Simulation summary

r²SCAN run on LiYbO₂, (001) thin film, ca. 7 Å thick, outermost ytterbium exchanged for erbium (remark: doubtful: the cell isn't fully relaxed; 4f moments left out) finished: maximum site-projected spin moment = 2.928 μ_B